DFT results

surface-fluorinated monoclinic HfO₂(001) bearing 7.6 bridging fluorine atoms per square nanometer, N atom (bonded to 2 C and Si, and to Hf of the surface) of intact adsorbed SiMe2(NMe2)2, surface concentration Γ = 0.95 nm⁻² by HSE06 ΔSCF on r2SCAN+rVV10 geometries (remark: not checked against measurements; one of several forms of this termination; the surface is metastable, as it has a lower form) -> N 1s core-electron binding energy shift (ΔCEBE) from N with 2 C and one Si as bonded neighbors in an isolated Me2Si(NMe2)2 molecule 1.02 eV